Compound; Space group; Functional; Reflectivity for light of wavelength 450 nm [%]; Reflectivity for light of wavelength 550 nm [%]; Reflectivity for light of wavelength 633 nm [%]; Reflectivity for light of wavelength 650 nm [%]
Ti₄Al₂CO; No. 164; r2SCAN; 46; 52; 50; 51
LaMg₅Ni₂; No. 71; r2SCAN; 68; 64; 63; 63
LuNiH₄; No. 63; r2SCAN; 30; 28; 27; 29
Sr₂Mg₃; No. 64; r2SCAN; 61; 71; 77; 78
Pt₇GaGe₂Bi₂; No. 139; r2SCAN; 63; 62; 56; 57
YMgZn2; Fm-3m; r2SCAN; 58; 42; 45; 48
EuZn₂Sb₂; No. 164; r2SCAN+rVV10; 45; 44; 43; 43
Hf₃PdZn₂; No. 99; r2SCAN; 54; 50; 53; 53
SrMg₁₀Pd₂; No. 69; r2SCAN; 70; 76; 76; 77
Pr2Co2Al; Immm; r2SCAN; 54; 56; 58; 59
ZnZr₄S₈; No. 166; r2SCAN; 39; 30; 22; 22
Pt₃Bi₄; No. 12; r2SCAN; 57; 65; 68; 69